DFT results

r2SCAN+rVV10 run on Cl-adsorbed Au(111) (θ = 6.9 Cl/nm², initially adsorbate-free surface), 0.87 nm² slab cell (remark: a rebuilt layer, which a real surface needn't reach; from a provisional projection) finished: ICOHP_avg,before of retained Au–Au back bonds for surface Au that ends up bonded to 1 added Cl = -0.67 eV, ⟨ICOHP⟩ of intact Au–Au backbonds, after modification, surface Au with 1 added Cl = -0.67 eV